Computed values

| crystal | case | functional | remark | energy of the L valley above the CBM (undoped) [eV] | change in L-valley energy upon doping, measured from the conduction band edge [eV] |
|---|---|---|---|---|---|
| SiGe (F-43m) with P on 3.7% of the Ge sites (8.7×10²⁰ cm⁻³) | ordered alloy, periodic array of neutral dopants, at the undoped r2SCAN lattice, no spin-orbit coupling | r2SCAN meta-GGA | not checked against measurements | 0.421 | -0.032 |
| GaAs (F-43m) with Se on 3.12% of the As sites (6.9×10²⁰ cm⁻³) | periodic array of neutral dopants, at the undoped r2SCAN lattice, no spin-orbit coupling | LAK on r2SCAN geometries | not checked against measurements | 0.269 | 0.069 |
| P-substituted SiGe (F-43m, 1.56% P occupancy on the Si site, 3.7×10²⁰ cm⁻³) | ordered alloy supercell, periodic charge-neutral doping, pristine r2SCAN lattice constants, SOC not included | LAK on r2SCAN geometries | not checked against measurements | 0.451 | -0.031 |
| SiGe (F-43m) with B on 0.926% of the Ge sites (2.2×10²⁰ cm⁻³) | ordered alloy, periodic array of neutral dopants, at the undoped r2SCAN lattice, no spin-orbit coupling | LAK on r2SCAN geometries | not checked against measurements | 0.450 | -0.007 |
| GaAs (F-43m) with Sn on 3.12% of the Ga sites (6.9×10²⁰ cm⁻³) | periodic array of neutral dopants, at the undoped r2SCAN lattice, no spin-orbit coupling | HSE06 on r2SCAN geometries | not checked against measurements | 0.411 | 0.004 |
| GaAs (F-43m) with Sn on 6.25% of the Ga sites (1.4×10²¹ cm⁻³) | periodic array of neutral dopants, at the undoped r2SCAN lattice, no spin-orbit coupling | r2SCAN meta-GGA | not checked against measurements | 0.411 | -0.004 |
| Al-substituted SiGe (F-43m, 3.7% Al occupancy on the Ge site, 8.7×10²⁰ cm⁻³) | ordered alloy supercell, periodic charge-neutral doping, pristine r2SCAN lattice constants, SOC not included | TASK on r2SCAN geometries | not checked against measurements | 0.541 | 0.015 |
| Bi-substituted GaAs (F-43m, 3.12% Bi occupancy on the As site, 6.9×10²⁰ cm⁻³) | neutral dopants on a regular lattice, r2SCAN cell of the dopant-free crystal, SOC off | TASK on r2SCAN geometries | not checked against measurements | 0.337 | 0.008 |
| Sb-substituted SiGe (F-43m, 1.56% Sb occupancy on the Ge site, 3.7×10²⁰ cm⁻³) | ordered alloy supercell, periodic charge-neutral doping, pristine r2SCAN lattice constants, SOC not included | r2SCAN meta-GGA | not checked against measurements | 0.421 | 0.003 |